Simulation summary

Q: What does LDA give for neutral carbon in an interstitial position (C_{i}) in niobium indium antimonide (Nb12InSb3) (#47) (32-atom cell, from the pure elements) (remark: doubtful: it includes the strain energy of another functional's geometry)?
A: The E_form is 1.30 eV.

Q: What does r2SCAN+rVV10 give for the neutral strontium vacancy (V_{Sr}) in Cl2O2Pb2Sr (#12) (28-atom cell, from the pure elements)?
A: The E_form is 8.37 eV.

Task: estimate the r2SCAN result for the neutral silicon vacancy (V_{Si}) (next to 1 C) in CGe3Si2Sn2 (#35) (32-atom cell, from the pure elements).
Answer: E_form 3.00 eV

Q: What does LDA give for neutral antisite selenium on the bismuth sublattice (Se_{Bi}) in BiKP2Se6 (#4) (40-atom cell, from the pure elements) (remark: doubtful: it includes the strain energy of another functional's geometry)?
A: The E_form is 2.09 eV.

Q: What does PBEsol give for a neutral Si vacancy (next to 2 C) in Si2C (I-4m2) (54-atom cell, Si-rich) (remark: doubtful)?
A: The E_form is -0.31 eV.

Task: estimate the PBEsol result for the neutral niobium vacancy (V_{Nb}) (site 1 of 2) in C2GeNb4Sb (#187) (32-atom cell, from the pure elements) (remark: doubtful).
Answer: E_form 2.69 eV

Task: estimate the HSE06 result for neutral antisite aluminum on the ruthenium sublattice (Al_{Ru}) (next to 8 Al, 3 Ni and 3 Ru) in intermetallic Ru2CoNi3Al6 (#156) (48-atom cell, from the pure elements) (remark: doubtful: it includes the strain energy of another functional's geometry).
Answer: E_form 1.19 eV

Task: estimate the SCAN result for neutral antisite strontium on the cesium sublattice (Sr_{Cs}) (14-fold site) in AsCs2SbSr2 (#99) (24-atom cell, from the pure elements) (remark: doubtful: it includes the strain energy of another functional's geometry).
Answer: E_form 1.10 eV

Task: estimate the LDA result for a neutral Se-on-Pd antisite (next to 6 Se) in Pd3Se4 (R-3m) (28-atom cell, Pd-rich) (remark: doubtful: it includes the strain energy of another functional's geometry).
Answer: E_form 1.83 eV

Task: estimate the MACE-MPA-0 (machine-learned potential) result for the neutral zirconium self-interstitial (Zr_{i}) in PSZr (#12) (30-atom cell, from the pure elements).
Answer: E_form 1.04 eV

Q: What does r2SCAN give for the neutral iodine vacancy (V_{I}) (next to 2 Mg) in cesium magnesium iodide (Cs2MgI4) (#139) (35-atom cell, from the pure elements)?
A: The E_form is 3.61 eV.

Task: estimate the PBEsol result for a neutral Pt vacancy (site 1 of 2) in Pt2Ni2Cu2Al9 (P3m1) (45-atom cell, from the pure elements).
Answer: E_form 3.07 eV

Task: estimate the HSE06 result for a neutral Se vacancy (next to 1 Cd and 3 Mg) in Mg2Cd4S3Se3 (P3m1) (48-atom cell, from the pure elements) (remark: doubtful: it includes the strain energy of another functional's geometry).
Answer: E_form 3.81 eV

Q: What does HSE06 give for the neutral oxygen vacancy (V_{O}) (6-fold site) in strontium nickel tantalum oxide (Sr2NiTaO6) (#87) (40-atom cell, from the pure elements) (remark: doubtful: it includes the strain energy of another functional's geometry)?
A: The E_form is 1.56 eV.

Task: estimate the HSE06 result for a neutral Ag-on-Cu antisite in Sc4Pt2AgCu (R-3m) (32-atom cell, from the pure elements) (remark: doubtful: it includes the strain energy of another functional's geometry).
Answer: E_form 0.18 eV

Q: What does r2SCAN give for a neutral Pd-on-Al antisite in Ta2PdAl3 (P63/mmc) (36-atom cell, from the pure elements)?
A: The E_form is 0.57 eV.